Simulation summary

According to DD-r²SCAN, Sr on Hf's site in monoclinic HfO2 (space group P21/c) (in its lowest form at each charge) (remark: not checked against measurements) has a trace of the relaxation volume tensor for q = -2, EF at the VBM of 15.1 Å³, a charge-state -2 relaxation volume, Fermi level pinned to the conduction band edge of 12.6 Å³, a formation energy shift per percent of tensile biaxial (001) strain, q = -2, at EF = EV of -324 meV/% and a rate of change of formation energy with axial tensile strain, stress applied along [100] only, charge -2, electron chemical potential at the valence band maximum of -166 meV/%.
At the r²SCAN level, N_{i} in AuAl (space group P2_1/m) (cell_angle_beta 92) shows a defect relaxation volume (240-site supercell) of 12.5 Å³, a distance from the point-defect atom to the closest aluminum atom of 1.83 Å and a QTAIM charge of the N defect atom of -2.21 e.